Relaxed structures from a DFT study of a Ge vacancy near the interface of SiO2 on relaxed Si0.25Ge0.75(001)

They can include metastable forms and reference structures, such as a clean host or a free molecule. Learned potentials proposed many of the starting structures, and made any amorphous part.

A periodic cell (Ge69H4O72Si66, net moment 2 μB), relaxed in r2SCAN:
211
Lattice="11.2212 0 0 0 11.2212 0 0.0683 0.5976 30.4881" pbc="T T T"
O 10.587 5.577 0.123
O 11.137 0.331 0.355
Ge 6.67 1.186 0.519
Ge 1.67 7.468 0.501
O 5.375 9.307 0.467
O 3.575 11.133 0.452
Si 4.798 4.833 0.713
Si 6.687 6.392 0.728
Si 0.972 1.499 0.814
Si 10.078 10.395 0.838
Si 9.643 4.502 0.896
Si 5.889 8.383 1.724
Si 2.762 0.389 1.83
Ge 5.658 2.953 1.943
Ge 2.91 5.84 1.861
Ge 0.095 8.688 1.998
Ge 8.351 0.209 2.052
Ge 11.05 3.043 2.116
Ge 8.316 5.76 2.326
Ge 1.465 4.418 3.317
Ge 4.302 7.273 3.286
Ge 7.055 9.833 3.331
Ge 4.154 1.62 3.353
Ge 9.861 7.283 3.427
Ge 1.585 10.074 3.361
Ge 9.748 1.592 3.552
Ge 7.017 4.203 3.588
Ge 5.582 0.098 4.694
Si 2.914 8.63 4.747
Si 2.805 3.028 4.76
Ge 0.041 5.787 4.767
Ge 5.57 5.75 4.793
Si 8.492 8.632 4.835
Ge 0.134 0.256 4.888
Si 8.441 2.939 4.981
Ge 1.477 7.223 6.123
Ge 7.079 7.166 6.127
Si 4.176 10.026 6.147
Ge 7.004 1.486 6.191
Si 9.935 4.309 6.169
Si 4.168 4.354 6.158
Si 9.887 10.007 6.158
Ge 0.186 2.798 7.443
Ge 2.702 0.257 7.494
Ge 5.577 2.949 7.542
Ge 5.614 8.608 7.546
Ge 8.496 5.724 7.575
Ge 2.822 5.759 7.554
Ge 0.03 8.598 7.553
Ge 8.473 11.335 7.576
Ge 9.889 1.565 8.949
Ge 1.443 4.293 8.946
Ge 4.171 1.562 8.977
Ge 7.057 4.312 8.962
Ge 4.221 7.185 8.962
Ge 9.844 7.181 8.987
Ge 7.057 9.945 8.986
Ge 1.46 9.976 8.986
Si 2.856 2.989 10.395
Si 8.49 2.957 10.356
Ge 5.62 5.742 10.364
Ge 11.218 5.701 10.369
Si 2.863 8.572 10.384
Si 8.437 8.57 10.384
Ge 5.631 11.361 10.384
Ge 11.24 11.352 10.413
Ge 1.458 7.124 11.731
Si 4.24 9.95 11.746
Si 9.807 9.94 11.736
Ge 1.466 1.596 11.782
Ge 7.092 1.583 11.762
Si 9.827 4.31 11.764
Si 4.224 4.357 11.759
Ge 7.035 7.167 11.757
Ge 5.67 3.04 13.147
Ge 8.429 5.71 13.135
Ge 11.184 8.514 13.072
Ge 2.909 11.374 13.143
Ge 11.248 2.99 13.208
Ge 2.834 5.699 13.197
Ge 5.593 8.558 13.182
Ge 8.483 11.347 13.174
Ge 1.397 9.935 14.402
Ge 9.84 7.071 14.548
Ge 4.35 1.592 14.568
Ge 9.844 1.585 14.625
Ge 4.143 7.173 14.626
Ge 7.089 9.906 14.575
Ge 1.452 4.326 14.72
Ge 7.005 4.446 14.675
Si 8.516 8.513 15.927
Si 2.668 8.581 15.909
Ge 0.091 11.328 15.939
Si 2.893 2.858 16.037
Si 8.434 3.007 15.98
Ge 5.763 11.354 15.995
Ge 11.247 5.802 16.132
Ge 5.569 5.908 16.135
Ge 3.775 10.355 17.024
Si 2.048 0.846 17.118
Si 10.317 9.5 17.107
Si 7.223 1.541 17.336
Si 0.842 7.822 17.253
Si 4.271 4.287 17.38
Si 7.063 7.378 17.425
Ge 9.907 4.195 17.486
H 10.925 3.151 17.97
O 8.432 0.895 18.279
O 7.739 6.261 18.388
Si 5.558 2.66 18.542
O 3.303 5.071 18.499
O 6.498 8.541 18.456
H 3.973 9.997 18.494
O 9.903 9.933 18.647
O 1.869 0.797 18.779
O 1.037 7.7 18.902
O 4.374 1.603 18.977
Si 8.888 5.497 19.226
Si 9.02 11.078 19.374
Si 2.935 1.581 19.717
O 0.898 5.218 19.658
O 2.281 3.037 19.849
Si 2.388 4.62 19.761
O 9.951 6.611 19.761
O 6.241 3.17 19.921
Si 0.332 6.705 19.969
Si 6.662 9.155 19.951
O 7.716 10.373 20.037
O 9.978 0.616 20.462
O 8.166 4.83 20.526
O 5.219 9.69 20.493
Si 6.718 4.267 20.99
O 5.589 5.426 21.031
O 7.156 8.001 20.997
O 3.193 0.991 21.183
O 2.992 5.118 21.164
O 3.972 7.509 21.262
O 0.666 7.163 21.476
Si 4.231 5.975 21.701
Si 4.426 8.988 21.732
Si 10.564 11.473 21.941
O 3.134 9.825 22.201
O 10.046 9.963 22.167
O 0.954 11.45 22.185
O 6.848 3.507 22.396
Si 2.563 11.34 22.377
Si 6.943 7.981 22.607
O 5.543 8.773 22.915
O 9.919 1.258 23.024
Si 0.512 6.913 23.063
O 6.905 6.466 23.155
O 4.237 5.83 23.313
O 11.022 5.499 23.381
O 8.155 8.665 23.38
Si 9.669 9.15 23.499
O 10.771 8.017 23.723
O 3.101 0.645 23.811
O 1.944 6.997 23.789
Si 6.574 3.058 23.918
O 5.195 2.238 24.065
O 7.727 2.015 24.35
Si 9.339 1.968 24.354
O 9.866 3.471 24.375
Si 3.22 6.306 24.484
Si 10.147 5.013 24.652
Si 7.18 5.929 24.665
O 6.577 4.425 24.809
O 8.781 5.856 24.846
O 9.664 10.084 24.782
Si 4.084 1.385 24.872
O 2.807 5.012 25.343
O 3.934 7.395 25.435
O 9.818 1.23 25.715
O 3.185 2.438 25.696
O 6.528 7.001 25.704
O 4.766 11.587 25.948
O 10.994 5.18 26.012
Si 10.226 10.916 26.005
O 0.619 10.782 26.118
Si 3.225 3.879 26.405
Si 5.19 7.601 26.437
O 5.218 9.166 26.872
O 4.666 4.188 27.064
Si 4.512 10.595 27.221
O 9.579 10.308 27.36
O 2.905 10.453 27.381
Si 1.421 11.044 27.508
O 2.195 3.861 27.625
Si 10.747 5.113 27.601
O 1.316 1.398 27.808
O 5.004 6.714 27.78
O 9.241 5.618 27.945
O 10.95 3.59 28.161
Si 5.247 5.166 28.207
O 6.815 4.779 28.321
O 0.595 6.128 28.29
Si 1.181 2.887 28.395
Si 10.295 9.77 28.707
O 0.634 10.247 28.68
O 5.043 11.176 28.658
O 10.335 8.172 28.888
Si 8.08 5.455 29.056
Si 0.183 7.108 29.52
O 4.534 4.966 29.645
O 7.536 6.851 29.73
H 7.418 2.347 29.764
O 9.488 10.408 29.947
O 1.572 2.852 29.954
O 8.677 4.499 30.241
Si 5.1 11.351 30.296
H 2.737 9.088 30.448

A periodic cell (Ge69H4O72Si66), relaxed in r2SCAN:
211
Lattice="11.2212 0 0 0 11.2212 0 0.0683 0.5976 30.4881" pbc="T T T"
O 10.611 5.529 0.136
O 11.125 0.359 0.351
Ge 1.667 7.457 0.519
O 5.365 9.275 0.457
O 3.595 11.136 0.539
Ge 6.643 1.187 0.638
Si 4.792 4.808 0.732
Si 6.682 6.367 0.737
Si 0.972 1.504 0.841
Si 10.077 10.416 0.84
Si 9.646 4.473 0.913
Si 5.89 8.37 1.723
Si 2.735 0.388 1.89
Ge 2.905 5.82 1.87
Ge 0.088 8.696 1.986
Ge 8.397 0.223 2.13
Ge 5.566 2.942 2.054
Ge 11.062 3.032 2.172
Ge 8.311 5.735 2.329
Ge 4.317 7.241 3.275
Ge 7.032 9.847 3.331
Ge 1.461 4.43 3.362
Ge 9.832 7.306 3.393
Ge 1.565 10.048 3.39
Ge 4.009 1.655 3.507
Ge 7.026 4.176 3.607
Ge 9.852 1.57 3.677
Ge 5.558 0.116 4.702
Ge 0.015 5.842 4.739
Si 2.93 8.588 4.72
Ge 5.581 5.743 4.795
Si 8.459 8.623 4.822
Si 8.463 2.936 5.01
Si 2.611 3.069 5.019
Ge 0.26 0.172 5.077
Si 9.911 4.393 6.147
Ge 1.476 7.227 6.12
Ge 7.072 7.163 6.122
Si 4.21 9.961 6.118
Ge 7.003 1.487 6.196
Si 4.168 4.393 6.176
Si 9.862 9.958 6.155
Ge 0.35 2.962 7.23
Ge 2.65 11.343 7.373
Ge 5.564 2.953 7.529
Ge 5.644 8.609 7.545
Ge 8.476 5.74 7.573
Ge 2.856 5.817 7.572
Ge 11.221 8.561 7.558
Ge 8.504 11.349 7.559
Ge 10.015 1.617 8.8
Ge 4.092 1.548 8.877
Ge 1.466 4.35 8.93
Ge 7.058 4.305 8.95
Ge 4.255 7.215 8.978
Ge 9.821 7.172 8.999
Ge 1.439 9.94 8.971
Ge 7.073 9.972 8.971
Si 8.556 2.952 10.271
Ge 5.593 11.37 10.322
Si 2.846 2.986 10.351
Ge 5.635 5.738 10.358
Ge 11.216 5.707 10.361
Si 2.875 8.581 10.379
Si 8.431 8.586 10.378
Ge 0.031 11.381 10.357
Ge 7.106 1.593 11.678
Si 4.226 4.348 11.727
Si 9.833 4.305 11.741
Ge 1.461 7.132 11.716
Si 4.24 9.968 11.733
Si 9.816 9.965 11.698
Ge 1.469 1.602 11.758
Ge 7.037 7.175 11.752
Ge 11.189 8.534 13.045
Ge 5.692 3.041 13.102
Ge 8.439 5.712 13.115
Ge 2.912 11.389 13.129
Ge 8.475 11.358 13.13
Ge 0.03 2.992 13.188
Ge 2.839 5.697 13.171
Ge 5.593 8.569 13.168
Ge 1.401 9.944 14.388
Ge 4.369 1.601 14.541
Ge 9.847 7.085 14.524
Ge 9.839 1.59 14.597
Ge 4.143 7.174 14.608
Ge 7.095 9.918 14.553
Ge 1.454 4.331 14.7
Ge 7.011 4.448 14.65
Si 8.52 8.523 15.909
Si 2.667 8.582 15.895
Ge 0.087 11.335 15.92
Si 2.905 2.868 16.011
Si 8.437 3.01 15.961
Ge 5.773 11.365 15.98
Ge 11.251 5.813 16.112
Ge 5.577 5.91 16.115
Ge 3.782 10.359 16.999
Si 2.052 0.852 17.092
Si 10.319 9.509 17.096
Si 0.841 7.828 17.247
Si 7.231 1.55 17.332
Si 4.279 4.29 17.364
Si 7.071 7.382 17.412
Ge 9.911 4.2 17.464
H 10.934 3.157 17.94
O 8.438 0.907 18.28
O 7.753 6.266 18.373
Si 5.558 2.66 18.534
O 3.32 5.079 18.487
O 6.505 8.538 18.451
H 3.979 10.005 18.47
O 9.904 9.942 18.637
O 1.873 0.801 18.754
O 1.028 7.698 18.898
O 4.379 1.589 18.951
Si 8.889 5.487 19.215
Si 9.022 11.082 19.372
O 0.913 5.211 19.64
Si 2.942 1.576 19.697
Si 2.405 4.62 19.747
O 2.301 3.037 19.826
O 9.956 6.59 19.768
O 6.201 3.172 19.932
Si 6.665 9.152 19.947
Si 0.337 6.691 19.965
O 7.717 10.374 20.029
O 9.976 0.615 20.467
O 8.156 4.811 20.504
O 5.218 9.684 20.483
Si 6.707 4.266 20.991
O 5.598 5.444 21.041
O 7.16 8.005 21
O 3.196 0.99 21.166
O 3.004 5.112 21.155
O 3.963 7.511 21.266
O 0.68 7.133 21.476
Si 4.231 5.979 21.705
Si 4.423 8.991 21.727
Si 10.568 11.474 21.946
O 3.134 9.832 22.194
O 10.068 9.957 22.169
O 0.959 11.467 22.184
O 6.835 3.511 22.4
Si 2.569 11.35 22.371
Si 6.945 7.994 22.611
O 5.54 8.78 22.911
O 9.915 1.247 23.035
Si 0.515 6.889 23.063
O 6.914 6.483 23.17
O 4.232 5.832 23.316
O 11.032 5.472 23.39
O 8.149 8.698 23.378
Si 9.677 9.144 23.496
O 10.752 7.982 23.704
O 3.113 0.65 23.805
O 1.939 6.989 23.805
Si 6.569 3.065 23.926
O 5.192 2.244 24.095
O 7.722 2.017 24.348
Si 9.332 1.956 24.366
O 9.868 3.457 24.399
Si 3.223 6.304 24.496
Si 10.152 5.001 24.665
Si 7.186 5.938 24.677
O 6.579 4.434 24.814
O 9.707 10.061 24.788
Si 4.079 1.381 24.889
O 8.788 5.852 24.854
O 2.819 5.01 25.359
O 3.942 7.394 25.446
O 9.792 1.208 25.727
O 3.169 2.429 25.708
O 6.534 7.007 25.722
O 11 5.171 26.024
Si 10.229 10.903 26.022
O 4.747 11.579 25.973
O 0.622 10.805 26.151
Si 3.227 3.87 26.419
Si 5.191 7.596 26.46
O 5.208 9.159 26.914
O 4.674 4.162 27.074
Si 4.504 10.595 27.258
O 9.578 10.276 27.368
O 2.897 10.444 27.422
Si 1.418 11.046 27.548
O 2.203 3.861 27.646
Si 10.754 5.114 27.613
O 5.005 6.689 27.791
O 1.329 1.397 27.867
O 9.246 5.612 27.956
O 10.962 3.596 28.185
Si 5.258 5.14 28.217
O 6.827 4.755 28.321
O 0.592 6.146 28.292
Si 1.192 2.896 28.431
Si 10.28 9.763 28.732
O 0.621 10.237 28.705
O 5.026 11.196 28.696
O 10.314 8.168 28.951
Si 8.086 5.433 29.065
Si 0.179 7.098 29.546
O 4.556 4.929 29.661
O 7.53 6.824 29.741
H 7.327 2.432 29.889
O 1.579 2.878 29.993
O 9.47 10.435 29.953
O 8.688 4.476 30.248
Si 5.099 11.345 30.341
H 2.74 9.069 30.462

A periodic cell (Ge69H4O72Si66, charge -1, net moment 1 μB), relaxed in r2SCAN:
211
Lattice="11.2212 0 0 0 11.2212 0 0.0683 0.5976 30.4881" pbc="T T T"
O 10.562 5.554 0.099
O 11.124 0.334 0.337
Ge 6.635 1.181 0.534
Ge 1.654 7.45 0.503
O 5.357 9.294 0.46
O 3.546 11.117 0.467
Si 4.785 4.827 0.727
Si 6.676 6.384 0.737
Si 0.959 1.492 0.834
Si 10.069 10.396 0.835
Si 9.632 4.485 0.903
Si 5.875 8.38 1.728
Si 2.728 0.357 1.857
Ge 2.895 5.83 1.873
Ge 8.345 0.225 2.048
Ge 5.621 2.943 1.969
Ge 0.098 8.692 1.991
Ge 11.023 3.024 2.136
Ge 8.309 5.753 2.328
Ge 1.445 4.407 3.329
Ge 4.29 7.273 3.291
Ge 7.049 9.838 3.32
Ge 4.106 1.615 3.384
Ge 9.848 7.295 3.414
Ge 1.522 10.089 3.397
Ge 9.763 1.533 3.586
Ge 7.008 4.195 3.592
Ge 5.576 0.1 4.693
Si 2.899 8.643 4.738
Si 2.755 3.023 4.816
Ge 5.561 5.748 4.796
Ge 0.028 5.802 4.759
Si 8.492 8.647 4.834
Ge 0.257 0.398 5.026
Si 8.449 2.93 4.966
Ge 1.476 7.229 6.12
Ge 7.083 7.17 6.113
Si 4.182 10.019 6.147
Si 9.915 10.043 6.09
Ge 7.007 1.491 6.187
Si 9.933 4.318 6.16
Si 4.16 4.356 6.163
Ge 0.251 2.832 7.387
Ge 2.725 0.268 7.487
Ge 5.58 2.952 7.54
Ge 0.019 8.621 7.523
Ge 5.63 8.612 7.535
Ge 8.497 11.333 7.545
Ge 8.503 5.733 7.562
Ge 2.826 5.774 7.557
Ge 9.926 1.582 8.898
Ge 4.188 1.56 8.983
Ge 1.447 4.313 8.951
Ge 7.068 4.316 8.952
Ge 4.234 7.196 8.957
Ge 9.856 7.194 8.972
Ge 1.47 9.977 8.965
Ge 7.075 9.96 8.972
Si 8.521 2.959 10.327
Si 2.868 3 10.386
Ge 5.632 5.746 10.354
Ge 11.231 5.721 10.365
Si 2.872 8.583 10.373
Si 8.449 8.581 10.37
Ge 0.032 11.363 10.385
Ge 5.653 11.372 10.38
Ge 7.121 1.591 11.748
Si 9.84 4.32 11.75
Ge 1.47 7.138 11.728
Ge 7.046 7.175 11.746
Si 4.255 9.96 11.737
Si 9.823 9.953 11.72
Ge 1.477 1.603 11.768
Si 4.236 4.363 11.753
Ge 5.689 3.046 13.133
Ge 8.441 5.717 13.123
Ge 11.198 8.531 13.064
Ge 2.919 11.383 13.132
Ge 0.038 2.998 13.196
Ge 2.846 5.708 13.189
Ge 5.603 8.565 13.172
Ge 8.503 11.356 13.165
Ge 1.407 9.947 14.4
Ge 9.851 7.083 14.537
Ge 4.363 1.602 14.555
Ge 9.859 1.593 14.619
Ge 4.154 7.182 14.62
Ge 7.102 9.914 14.564
Ge 1.463 4.333 14.711
Ge 7.018 4.453 14.665
Si 8.525 8.52 15.922
Si 2.678 8.589 15.907
Ge 0.103 11.339 15.94
Si 2.903 2.865 16.03
Si 8.444 3.013 15.973
Ge 5.774 11.362 15.983
Ge 0.037 5.813 16.124
Ge 5.581 5.915 16.127
Ge 3.788 10.364 17.018
Si 2.06 0.852 17.115
Si 10.327 9.507 17.101
Si 7.23 1.548 17.328
Si 0.85 7.831 17.25
Si 4.28 4.295 17.37
Si 7.073 7.383 17.42
Ge 9.914 4.205 17.478
H 10.931 3.165 17.973
O 8.433 0.902 18.283
O 7.745 6.273 18.397
Si 5.567 2.669 18.532
O 3.317 5.08 18.499
O 6.505 8.545 18.458
H 3.986 10.011 18.489
O 9.907 9.935 18.645
O 1.882 0.8 18.781
O 1.041 7.708 18.906
O 4.389 1.609 18.983
Si 8.895 5.5 19.224
Si 9.024 11.08 19.369
Si 2.947 1.587 19.714
O 0.909 5.223 19.658
O 2.291 3.043 19.844
Si 2.4 4.626 19.756
O 9.958 6.611 19.769
O 6.243 3.184 19.916
Si 6.668 9.157 19.95
Si 0.338 6.708 19.968
O 7.723 10.375 20.042
O 9.983 0.616 20.46
O 8.172 4.835 20.528
O 5.225 9.691 20.495
Si 6.722 4.274 20.987
O 5.597 5.437 21.038
O 7.158 8.005 21.001
O 3.198 1.004 21.186
O 3.001 5.119 21.163
O 3.973 7.513 21.274
O 0.673 7.159 21.48
Si 4.235 5.978 21.707
Si 4.43 8.994 21.734
Si 10.568 11.471 21.937
O 3.14 9.834 22.199
O 10.059 9.957 22.161
O 0.958 11.455 22.184
O 6.843 3.51 22.394
Si 2.568 11.349 22.377
Si 6.946 7.988 22.611
O 5.547 8.781 22.919
O 9.916 1.249 23.021
Si 0.516 6.91 23.066
O 6.905 6.474 23.162
O 4.234 5.825 23.318
O 11.032 5.494 23.391
O 8.157 8.677 23.38
Si 9.675 9.152 23.496
O 10.768 8.01 23.722
O 3.103 0.649 23.813
O 1.947 7.002 23.794
Si 6.571 3.061 23.916
O 5.188 2.248 24.071
O 7.717 2.005 24.338
Si 9.329 1.963 24.346
O 9.841 3.472 24.348
Si 3.22 6.306 24.491
Si 10.144 5.006 24.654
Si 7.184 5.933 24.671
O 6.587 4.426 24.809
O 8.786 5.864 24.844
O 9.678 10.094 24.771
Si 4.08 1.391 24.88
O 2.796 5.017 25.351
O 3.94 7.395 25.436
O 9.807 1.234 25.711
O 3.176 2.445 25.695
O 6.531 7.003 25.71
O 10.983 5.14 26.018
Si 10.226 10.923 26.006
O 4.762 11.594 25.956
O 0.619 10.803 26.114
Si 3.214 3.882 26.416
Si 5.191 7.602 26.445
O 5.22 9.169 26.869
O 4.658 4.195 27.064
Si 4.506 10.595 27.229
O 9.58 10.301 27.352
O 2.898 10.438 27.361
Si 1.421 11.042 27.51
O 2.188 3.857 27.635
Si 10.735 5.091 27.611
O 1.334 1.395 27.821
O 5 6.714 27.784
O 9.227 5.592 27.945
O 10.947 3.571 28.173
Si 5.24 5.165 28.218
O 6.805 4.771 28.317
O 0.582 6.116 28.278
Si 1.183 2.88 28.418
Si 10.292 9.761 28.706
O 0.631 10.238 28.669
O 5.018 11.175 28.666
O 10.332 8.162 28.873
Si 8.069 5.441 29.067
Si 0.176 7.094 29.519
O 4.523 4.965 29.65
O 7.523 6.838 29.731
H 7.338 2.361 29.762
O 9.484 10.405 29.936
O 1.575 2.848 29.973
O 8.66 4.48 30.247
Si 5.073 11.347 30.314
H 2.725 9.054 30.427

A periodic cell (Ge69H4O72Si66, charge -2, net moment 2 μB), relaxed in r2SCAN:
211
Lattice="11.2212 0 0 0 11.2212 0 0.0683 0.5976 30.4881" pbc="T T T"
O 10.575 5.526 0.099
O 11.138 0.339 0.34
Ge 1.668 7.432 0.539
O 5.372 9.281 0.452
O 3.572 11.122 0.492
Ge 6.66 1.181 0.57
Si 4.792 4.814 0.746
Si 6.68 6.375 0.752
Si 0.974 1.49 0.859
Si 9.641 4.47 0.922
Si 10.088 10.402 0.855
Si 5.882 8.373 1.733
Si 2.748 0.367 1.884
Ge 2.895 5.791 1.904
Ge 5.61 2.928 1.998
Ge 0.111 8.695 2.009
Ge 8.378 0.223 2.091
Ge 11.046 3.025 2.167
Ge 8.315 5.744 2.338
Ge 4.302 7.251 3.291
Ge 7.05 9.835 3.327
Ge 4.075 1.647 3.441
Ge 1.476 4.365 3.403
Ge 9.855 7.292 3.421
Ge 1.544 10.09 3.418
Ge 9.804 1.543 3.642
Ge 7.01 4.184 3.603
Ge 5.571 0.1 4.687
Si 2.919 8.622 4.733
Ge 5.558 5.731 4.808
Ge 0.025 5.797 4.764
Si 8.484 8.634 4.837
Si 2.635 2.909 4.988
Si 8.455 2.94 4.989
Ge 0.284 0.352 5.088
Si 4.136 4.337 6.139
Ge 1.477 7.224 6.12
Ge 7.075 7.164 6.115
Si 4.214 9.982 6.144
Si 9.897 10.019 6.107
Ge 7.004 1.488 6.188
Si 9.909 4.354 6.191
Ge 0.275 2.839 7.272
Ge 2.704 0.237 7.365
Ge 5.567 2.958 7.527
Ge 5.642 8.6 7.527
Ge 11.234 8.607 7.53
Ge 8.48 5.748 7.56
Ge 2.83 5.765 7.553
Ge 8.5 11.343 7.554
Ge 4.142 1.546 8.924
Ge 9.943 1.626 8.86
Ge 1.411 4.307 8.916
Ge 7.056 4.316 8.948
Ge 4.229 7.199 8.95
Ge 1.475 9.99 8.934
Ge 9.84 7.193 8.978
Ge 7.068 9.967 8.967
Si 2.844 2.996 10.344
Si 8.516 2.955 10.309
Ge 5.619 5.745 10.344
Ge 0.026 11.379 10.345
Ge 5.619 11.381 10.347
Ge 11.225 5.714 10.351
Si 2.86 8.591 10.354
Si 8.44 8.589 10.366
Ge 1.466 1.605 11.747
Ge 7.098 1.597 11.72
Si 9.827 4.321 11.738
Si 4.214 4.356 11.727
Ge 1.456 7.144 11.71
Ge 7.033 7.178 11.737
Si 4.241 9.965 11.723
Si 9.821 9.969 11.698
Ge 11.188 8.541 13.046
Ge 5.671 3.048 13.114
Ge 8.431 5.719 13.112
Ge 2.905 11.387 13.119
Ge 8.486 11.364 13.141
Ge 11.248 2.999 13.18
Ge 2.831 5.71 13.168
Ge 5.59 8.571 13.159
Ge 1.394 9.952 14.39
Ge 4.348 1.608 14.544
Ge 9.84 7.093 14.521
Ge 7.092 9.92 14.549
Ge 9.844 1.596 14.601
Ge 7.002 4.455 14.649
Ge 4.14 7.183 14.606
Ge 1.451 4.336 14.695
Si 8.514 8.528 15.913
Si 2.664 8.589 15.897
Ge 0.087 11.345 15.932
Si 2.889 2.87 16.023
Si 8.43 3.014 15.959
Ge 5.766 11.368 15.973
Ge 11.248 5.822 16.108
Ge 5.571 5.919 16.117
Ge 3.776 10.366 17.005
Si 2.047 0.854 17.107
Si 10.316 9.513 17.095
Si 0.837 7.834 17.246
Si 7.222 1.551 17.324
Si 4.272 4.296 17.359
Si 7.064 7.388 17.412
Ge 9.901 4.212 17.458
H 10.917 3.175 17.965
O 8.423 0.913 18.295
O 7.74 6.287 18.4
Si 5.556 2.671 18.522
O 3.321 5.081 18.504
O 6.498 8.549 18.459
H 3.97 10.013 18.479
O 9.898 9.941 18.645
O 1.874 0.798 18.778
O 1.027 7.706 18.906
O 4.384 1.604 18.98
Si 8.887 5.497 19.212
Si 9.016 11.084 19.37
Si 2.942 1.583 19.707
O 0.909 5.217 19.658
O 2.29 3.041 19.845
Si 2.401 4.623 19.754
O 9.952 6.598 19.78
O 6.212 3.189 19.918
Si 6.664 9.159 19.948
Si 0.333 6.701 19.966
O 7.719 10.377 20.049
O 9.976 0.613 20.47
O 8.162 4.827 20.516
O 5.22 9.691 20.498
Si 6.712 4.274 20.982
O 5.596 5.447 21.049
O 7.154 8.009 21.005
O 3.19 1.002 21.183
O 3 5.113 21.166
O 3.961 7.514 21.275
O 0.675 7.141 21.483
Si 4.229 5.98 21.709
Si 4.424 8.993 21.734
Si 10.565 11.468 21.945
O 3.134 9.836 22.201
O 10.068 9.951 22.171
O 0.955 11.462 22.195
O 6.838 3.51 22.391
Si 2.567 11.353 22.379
Si 6.942 7.994 22.613
O 5.538 8.778 22.921
O 9.908 1.24 23.034
Si 0.512 6.891 23.067
O 6.914 6.481 23.167
O 4.229 5.832 23.321
O 11.035 5.473 23.398
O 8.146 8.698 23.384
Si 9.673 9.145 23.502
O 10.746 7.982 23.714
O 3.108 0.65 23.815
O 1.937 6.996 23.807
Si 6.567 3.064 23.914
O 5.189 2.245 24.073
O 7.716 2.014 24.342
Si 9.327 1.954 24.362
O 9.858 3.456 24.379
Si 3.218 6.307 24.501
Si 10.15 4.996 24.67
Si 7.184 5.935 24.675
O 6.577 4.431 24.805
O 8.786 5.849 24.846
O 9.699 10.07 24.787
Si 4.083 1.389 24.889
O 2.806 5.016 25.362
O 3.941 7.398 25.441
O 9.787 1.212 25.723
O 3.181 2.446 25.701
O 6.532 7.008 25.71
O 10.989 5.151 26.03
Si 10.23 10.907 26.024
O 4.766 11.592 25.962
O 0.624 10.812 26.128
Si 3.224 3.88 26.43
Si 5.192 7.602 26.455
O 5.219 9.17 26.879
O 4.67 4.188 27.071
Si 4.513 10.6 27.247
O 9.588 10.281 27.367
O 2.903 10.447 27.369
Si 1.426 11.048 27.528
O 2.199 3.856 27.648
Si 10.745 5.101 27.627
O 1.337 1.401 27.834
O 5.005 6.705 27.784
O 9.234 5.594 27.953
O 10.959 3.578 28.18
Si 5.253 5.157 28.231
O 6.82 4.768 28.315
O 0.593 6.129 28.284
Si 1.192 2.885 28.441
Si 10.3 9.756 28.733
O 0.639 10.236 28.68
O 5.027 11.184 28.678
O 10.341 8.159 28.904
Si 8.079 5.435 29.081
Si 0.192 7.091 29.546
O 4.538 4.956 29.658
O 7.525 6.83 29.738
H 7.357 2.347 29.787
O 1.583 2.855 29.991
O 9.493 10.416 29.952
O 8.672 4.47 30.253
Si 5.096 11.347 30.337
H 2.737 9.027 30.44
